ordered Lu2Zr1.5Ti0.5O7 (space group R-3m) was studied in HSE06, where its calculated bandgap energy equals 4.02 eV.
Within HSE03, the (110) surface of In3Te (space group P4/mmm) (13.9 Å film) is found to have a calculated bandgap energy of 0.00 eV.
Within HSE06, the (110) Ru3RhAl4 surface (space group P4/mmm) (10.5 Å thick film) is found to have a calculated bandgap energy of 0.00 eV.
Within HSE06, oP10-chromium tetraboride is found to have a calculated bandgap energy of 0.00 eV.
BaMgH4 (space group Cmcm) was studied in MS-B86bl, where its calculated bandgap energy equals 2.83 eV.
The (010) surface of Rb2Li2PbO4 (space group C2/m) (3.4 Å film) was studied in HSE06, where its calculated bandgap energy equals 2.93 eV.
Within HSE06, MgMnNi2N (space group P4/mmm) is found to have a calculated bandgap energy of 0.00 eV.
the (001) MnCo2 surface (space group Cmcm) (3.9 Å thick film) was studied in HSE06, where its calculated bandgap energy equals 0.00 eV.
The (001) surface of Hf2CrN3 (space group I4/mmm) (13.1 Å film) was studied in HSEsol, where its calculated bandgap energy equals 0.00 eV.
the (001) TiIrZn2 surface (space group P21/m) (10.0 Å thick film) was studied in PBEsol, where its calculated bandgap energy equals 0.00 eV.
the (11-20) ZrTa2WC4 surface (space group R3m) (7.9 Å thick film) was studied in PBEsol, where its calculated bandgap energy equals 0.00 eV.
Within HISS+SOC, the (100) ordered InAs0.2Sb0.8 surface (space group I-4) (20.3 Å thick film) is found to have a calculated bandgap energy of 0.96 eV.